First-principles data

1. NbKF6 (P42/mcm, #132), holes: HSE06 with spin–orbit coupling (remark: The holes are so heavy that they may hop rather than move in bands, which the calculation assumes) largest ratio of power factor to scattering time at 600 K 9.1 ×10¹⁰ W/(m K² s), largest ratio of power factor to scattering time at 900 K 9.8 ×10¹⁰ W/(m K² s)
2. ordered SnTe0.2S0.8 (C2/m, #12), mobile electrons: r2SCAN with spin–orbit coupling (remark: The undoped crystal's own electrons and holes change the coefficient by 10 μV/K or more up to 10¹⁹ per cm³ at 300 K, up to 10²⁰ at 600 K and up to 10²⁰ at 900 K, and the second set's often at heavier doping and lower temperature too. Those values, of which some even have their sign reversed, hang on the gap, and on giving electrons and holes the same relaxation time. r2SCAN can close a real gap. HSE06 gives these bands no gap) largest ratio of power factor to scattering time at 600 K 42 ×10¹⁰ W/(m K² s), largest ratio of power factor to scattering time at 900 K 71 ×10¹⁰ W/(m K² s)
3. YInSeS (P-6m2), holes: r2SCAN with spin–orbit coupling (remark: The undoped crystal's own electrons and holes change the coefficient by 10 μV/K or more up to 10¹⁸ per cm³ at 900 K, and the second set's often at heavier doping and lower temperature too. Those values hang on the gap, and on giving electrons and holes the same relaxation time. r2SCAN usually makes a gap too narrow. HSE06 gives these bands a gap of 1.16 eV) largest ratio of power factor to scattering time at 900 K 11 ×10¹⁰ W/(m K² s)
4. MgSr4Si2N6 (Fddd, #70), mobile electrons: HSE06 with spin–orbit coupling largest ratio of power factor to scattering time at 300 K 5.2 ×10¹⁰ W/(m K² s)
5. Ba2GeO4 (P21/c, #14), holes: HSE06 with spin–orbit coupling largest ratio of power factor to scattering time at 900 K 11 ×10¹⁰ W/(m K² s)
6. ordered MgTe0.8Se0.2 (P3m1, #156), holes: HSE06 with spin–orbit coupling largest ratio of power factor to scattering time at 300 K 3.5 ×10¹⁰ W/(m K² s), largest ratio of power factor to scattering time at 600 K 11 ×10¹⁰ W/(m K² s), largest ratio of power factor to scattering time at 900 K 22 ×10¹⁰ W/(m K² s)
7. LaYCu2O2Se2 (P4mm), electrons: HSE06 with spin–orbit coupling maximum PF/τ at 900 K with a Seebeck coefficient of at least 100 μV/K in magnitude 37 ×10¹⁰ W/(m K² s)
8. 33R-SiC (R3m, #160), mobile electrons: HSE06 with spin–orbit coupling largest ratio of power factor to scattering time at 600 K 32 ×10¹⁰ W/(m K² s), largest ratio of power factor to scattering time at 900 K 54 ×10¹⁰ W/(m K² s)
9. Ga2BaSe4 (Cccm, #66), mobile electrons: r2SCAN with spin–orbit coupling maximum PF/τ at 900 K with a Seebeck coefficient of at least 100 μV/K in magnitude 17 ×10¹⁰ W/(m K² s)
10. hexagonal Ga2S3 (P61, #169), mobile electrons: HSE06 with spin–orbit coupling maximum PF/τ at 900 K with a Seebeck coefficient of at least 100 μV/K in magnitude 26 ×10¹⁰ W/(m K² s)
11. KAuCl4 (P21/c), electrons: HSE06 with spin–orbit coupling largest ratio of power factor to scattering time at 900 K 19 ×10¹⁰ W/(m K² s)
12. BeS (P63mc), electrons: HSE06 with spin–orbit coupling largest ratio of power factor to scattering time at 300 K 8.7 ×10¹⁰ W/(m K² s), largest ratio of power factor to scattering time at 600 K 19 ×10¹⁰ W/(m K² s), largest ratio of power factor to scattering time at 900 K 29 ×10¹⁰ W/(m K² s)
13. VTaO5 (P21/c, #14), mobile electrons: r2SCAN with spin–orbit coupling largest ratio of power factor to scattering time at 300 K 4.6 ×10¹⁰ W/(m K² s)
14. strontium feldspar (Al2SrSi2O8), holes: r2SCAN with spin–orbit coupling (remark: The holes are so heavy that they may hop rather than move in bands, which the calculation assumes) largest ratio of power factor to scattering time at 900 K 5.7 ×10¹⁰ W/(m K² s)
15. Sb4O5Cl2 (P21/c, #14), holes: HSE06 with spin–orbit coupling largest ratio of power factor to scattering time at 300 K 7.7 ×10¹⁰ W/(m K² s), largest ratio of power factor to scattering time at 600 K 18 ×10¹⁰ W/(m K² s), largest ratio of power factor to scattering time at 900 K 29 ×10¹⁰ W/(m K² s)
16. BaBOF3 (P21/c), electrons: HSE06 with spin–orbit coupling maximum PF/τ at 600 K with a Seebeck coefficient of at least 100 μV/K in magnitude 11 ×10¹⁰ W/(m K² s)
17. BaLa2In2S7 (Pbam), electrons: HSE06 with spin–orbit coupling largest ratio of power factor to scattering time at 300 K 2.7 ×10¹⁰ W/(m K² s)
18. α-V2O5 (Pmmn), holes: HSE06 with spin–orbit coupling largest ratio of power factor to scattering time at 900 K 55 ×10¹⁰ W/(m K² s)
19. SiAs4Te7 (P-3m1, #164), holes: r2SCAN with spin–orbit coupling (remark: The undoped crystal's own electrons and holes change the coefficient by 10 μV/K or more up to 10¹⁹ per cm³ at 300 K, up to 10²⁰ at 600 K and up to 10²⁰ at 900 K, and the second set's often at heavier doping and lower temperature too. Those values, of which some even have their sign reversed, hang on the gap, and on giving electrons and holes the same relaxation time. r2SCAN usually makes a gap too narrow. HSE06 gives these bands a gap of 0.17 eV) largest ratio of power factor to scattering time at 300 K 25 ×10¹⁰ W/(m K² s), largest ratio of power factor to scattering time at 600 K 26 ×10¹⁰ W/(m K² s)
20. C2H6Ag2N12 (C2/c, #15), holes: r2SCAN with spin–orbit coupling (remark: The undoped crystal's own electrons and holes change the coefficient by 10 μV/K or more up to 10¹⁸ per cm³ at 600 K and up to 10¹⁹ at 900 K, and the second set's often at heavier doping and lower temperature too. Those values hang on the gap, and on giving electrons and holes the same relaxation time. r2SCAN usually makes a gap too narrow. HSE06 gives these bands a gap of 1.70 eV) largest ratio of power factor to scattering time at 300 K 5.0 ×10¹⁰ W/(m K² s), largest ratio of power factor to scattering time at 600 K 9.7 ×10¹⁰ W/(m K² s), largest ratio of power factor to scattering time at 900 K 13 ×10¹⁰ W/(m K² s)
21. BaNb2O11P2 (R-3c, #167), mobile electrons: r2SCAN with spin–orbit coupling largest ratio of power factor to scattering time at 300 K 26 ×10¹⁰ W/(m K² s), largest ratio of power factor to scattering time at 600 K 35 ×10¹⁰ W/(m K² s), largest ratio of power factor to scattering time at 900 K 40 ×10¹⁰ W/(m K² s)
22. melilite-type MgBa2Si2O7, holes: r2SCAN with spin–orbit coupling (remark: The holes are so heavy that they may hop rather than move in bands, which the calculation assumes) largest ratio of power factor to scattering time at 600 K 11 ×10¹⁰ W/(m K² s), largest ratio of power factor to scattering time at 900 K 11 ×10¹⁰ W/(m K² s)
23. MgSb4Se7 (C2/m, #12), mobile electrons: r2SCAN with spin–orbit coupling (remark: The undoped crystal's own electrons and holes change the coefficient by 10 μV/K or more up to 10¹⁸ per cm³ at 600 K and up to 10¹⁹ at 900 K, and the second set's often at heavier doping and lower temperature too. Those values hang on the gap, and on giving electrons and holes the same relaxation time. r2SCAN usually makes a gap too narrow. HSE06 gives these bands a gap of 0.57 eV) maximum PF/τ at 600 K with a Seebeck coefficient of at least 100 μV/K in magnitude 8.1 ×10¹⁰ W/(m K² s)
24. AlBiS3 (P21/c, #14), holes: r2SCAN with spin–orbit coupling largest ratio of power factor to scattering time at 600 K 29 ×10¹⁰ W/(m K² s), largest ratio of power factor to scattering time at 900 K 36 ×10¹⁰ W/(m K² s)